DFT results

r2SCAN+rVV10 predicts that the reaction H(surface) + 1/2 Cl2(g) → Cl(surface) + 1/2 H2(g) on Si0.5Ge0.5(100)-(2×1), with one H on each dimer atom, after replacing 0.8 H per nm² by Cl (1.23 nm² cell) (remark: this method missed its lab check on metals; one random arrangement of the alloy) has a mean reaction energy (from zero up to this coverage) of -1.83 eV.

r2SCAN+rVV10 predicts that the reaction Cl(g) → Cl(surface) on clean AlN(10-10) surface after uptake of 2.2 Cl atoms/nm² (0.93 nm² cell) (remark: not checked against measurements) has a mean reaction energy (from zero up to this coverage) of -3.18 eV.

rev-vdW-DF2//r2SCAN+rVV10 predicts that the reaction H(g) → H(surface) on initially clean Si(100)-p(2×2) with buckled dimers after adsorption of 5.1 H atoms per nm² (1.18 nm² cell) (remark: r2SCAN+rVV10 missed its lab check on metals) has a mean reaction energy (from zero up to this coverage) of -3.36 eV.

r2SCAN+rVV10 gives the reaction HCl(g) → Cl(surface) + 1/2 H2(g) on Cl-covered Al(110) at a coverage of 13.3 Cl atoms/nm², starting from the clean surface (0.90 nm² cell) (remark: this method missed its lab check; a rebuilt layer, which a real surface needn't reach) a mean reaction energy (from zero up to this coverage) of -1.45 eV.

rev-vdW-DF2//r2SCAN+rVV10 gives the reaction N(surface) + 3/2 Cl2(g) → 3 Cl(surface) + 1/2 N2(g) on initially bare TiN(111), ending in Ti, after replacing 6.5 N per nm² by 3 Cl each (0.93 nm² cell) (remark: not checked against measurements; a rebuilt layer, which a real surface needn't reach; its electronic state is in doubt; r2SCAN+rVV10's magnetism here may be an artefact; the slab may be too thin) a mean reaction energy (from zero up to this coverage) of -4.42 eV.

RPBE//r2SCAN+rVV10 predicts that the reaction 1/2 S2(g) → S(surface) on S-covered Cu(110) at a coverage of 11.2 S atoms/nm², starting from the clean surface (0.72 nm² cell) (remark: r2SCAN+rVV10 missed its lab check; a rebuilt layer, which a real surface needn't reach) has a mean reaction energy (from zero up to this coverage) of -1.24 eV and a mean reaction energy (from 8.4 per nm² up to this coverage) of -0.41 eV.

r2SCAN+rVV10 gives the reaction H2O(g) → O(surface) + H2(g) on O-covered Ru(0001) at a coverage of 7.9 O atoms/nm², starting from the clean surface (0.76 nm² cell) (remark: this method missed its lab check) a mean reaction energy (from zero up to this coverage) of -0.44 eV.

r2SCAN+rVV10 predicts that the reaction N(surface) + 3 HF(g) → 3 F(surface) + NH3(g) on initially bare β-Si3N4(10-10), after replacing 3.0 N per nm² by 3 F each (1.32 nm² cell) (remark: not checked against measurements; a rebuilt layer, which a real surface needn't reach) has a mean reaction energy (from zero up to this coverage) of -6.60 eV and a mean reaction energy (from 2.3 per nm² up to this coverage) of -3.56 eV.

rev-vdW-DF2//r2SCAN+rVV10 predicts that the reaction 1/2 Cl2(g) → Cl(surface) on Cl-covered Ag(100) at a coverage of 6.0 Cl atoms/nm², starting from the clean surface (1.33 nm² cell) (remark: r2SCAN+rVV10 missed its lab check) has a mean reaction energy (from zero up to this coverage) of -1.77 eV and a mean reaction energy (from 3.0 per nm² up to this coverage) of -1.73 eV.

r2SCAN+rVV10 gives the reaction HCl(g) → HCl(surface, split or whole) on initially bare amorphous HfO2, after adsorbing 0.8 HCl per nm² (1.20 nm² cell) (remark: not checked against measurements; one patch of a glass that a learned potential made) a mean reaction energy (from zero up to this coverage) of -2.74 eV.

HSE06//r2SCAN+rVV10 gives the reaction OH(surface) + 1/2 Cl2(g) → Cl(surface) + 1/2 O2(g) + 1/2 H2(g) on hydroxylated rutile SnO2(110), with 4.7 terminal OH and 4.7 bridging OH per nm², after replacing 9.3 OH per nm² by Cl (1.29 nm² cell) (remark: not checked against measurements; sensitive to the slab's thickness) a mean reaction energy (from zero up to this coverage) of 1.68 eV.

RPBE//r2SCAN+rVV10 gives the reaction HCl(g) → HCl(surface, split or whole) on initially bare (10-10)-oriented GaN after a surface uptake of 4.1 × 10¹⁴ HCl/cm² (0.99 nm² cell) (remark: not checked against measurements) a mean reaction energy (from zero up to this coverage) of -2.55 eV and a mean reaction energy (from 3.0 per nm² up to this coverage) of -2.58 eV.

RPBE//r2SCAN+rVV10 predicts that the reaction HF(g) → F(surface) + 1/2 H2(g) on clean InP(110) surface after uptake of 10.9 F atoms/nm² (1.47 nm² cell) (remark: r2SCAN+rVV10 missed its lab check on metals; a rebuilt layer, which a real surface needn't reach) has a mean reaction energy (from zero up to this coverage) of -0.30 eV.

r2SCAN+rVV10 predicts that the reaction 1/2 S2(g) → S(surface) on clean NiAl(110) surface after uptake of 8.7 S atoms/nm² (0.92 nm² cell) (remark: this method missed its lab check; a rebuilt layer, which a real surface needn't reach) has a mean reaction energy (from zero up to this coverage) of -2.25 eV and a mean reaction energy (from 4.3 per nm² up to this coverage) of -1.88 eV.

r2SCAN+rVV10 predicts that the reaction OH(surface) + 1/2 F2(g) → F(surface) + 1/2 O2(g) + 1/2 H2(g) on α-cristobalite SiO2(101) with 4.9 single silanols per nm², after replacing 1.2 OH per nm² by F (1.63 nm² cell) (remark: not checked against measurements) has a mean reaction energy (from zero up to this coverage) of -0.68 eV.

RPBE//r2SCAN+rVV10 predicts that the reaction 1/2 H2(g) → H(surface) on H-covered Ir(111) at a coverage of 1.3 H atoms/nm², starting from the clean surface (0.76 nm² cell) (remark: r2SCAN+rVV10 missed its lab check) has a mean reaction energy (from zero up to this coverage) of -0.36 eV.

rev-vdW-DF2//r2SCAN+rVV10 gives the reaction HF(g) → F(surface) + 1/2 H2(g) on initially bare Mo(100), after adsorbing 1.3 F per nm² (0.79 nm² cell) (remark: r2SCAN+rVV10 missed its lab check; a rebuilt layer, which a real surface needn't reach; r2SCAN+rVV10's magnetism here may be an artefact) a mean reaction energy (from zero up to this coverage) of -1.62 eV.

RPBE//r2SCAN+rVV10 gives the reaction HBr(g) → Br(surface) + 1/2 H2(g) on Br-covered Au(100) at a coverage of 3.0 Br atoms/nm², starting from the clean surface (1.34 nm² cell) (remark: r2SCAN+rVV10 missed its lab check) a mean reaction energy (from zero up to this coverage) of -0.29 eV.

rev-vdW-DF2//r2SCAN+rVV10 predicts that the reaction HCl(g) → HCl(surface, split or whole) on hydroxylated α-Al2O3(0001), with 15.3 bridging OH per nm², after adsorbing 5.8 HCl per nm² (1.37 nm² cell) (remark: not checked against measurements) has a mean reaction energy (from zero up to this coverage) of -0.65 eV and a mean reaction energy (from 4.4 per nm² up to this coverage) of -0.56 eV.

HSE06//r2SCAN+rVV10 predicts that the reaction O(surface) + 2 HBr(g) → 2 Br(surface) + H2O(g) on initially clean MgO(100) with 0.7 nm⁻² of O replaced, each by 2 Br (1.41 nm² cell) (remark: not checked against measurements) has a mean reaction energy (from zero up to this coverage) of -0.84 eV.

RPA@PBEsol//r2SCAN+rVV10 gives the reaction H(surface) + HI(g) → I(surface) + H2(g) on mixed H/I-terminated Ge(111), made from the one-H-per-top-Ge-atom surface by replacing 0.8 H per nm² with I (1.25 nm² cell) (remark: r2SCAN+rVV10 missed its lab check on metals) a mean reaction energy (from zero up to this coverage) of -1.08 eV.

r2SCAN+rVV10 gives the reaction HF(g) → HF(surface, split or whole) on hydroxylated wurtzite ZnO(0001), with 5.6 bridging OH per nm², after adsorbing 3.7 HF per nm² (1.08 nm² cell) (remark: not checked against measurements; a rebuilt layer, which a real surface needn't reach; the polar slab has an unscreened field) a mean reaction energy (from zero up to this coverage) of -1.71 eV and a mean reaction energy (from 1.9 per nm² up to this coverage) of -1.62 eV.

r2SCAN+rVV10 gives the reaction O(g) → O(surface) on clean RuAl(110) surface after uptake of 8.0 O atoms/nm² (1.00 nm² cell) (remark: this method missed its lab check; a rebuilt layer, which a real surface needn't reach; r2SCAN+rVV10's magnetism here may be an artefact) a mean reaction energy (from zero up to this coverage) of -6.59 eV.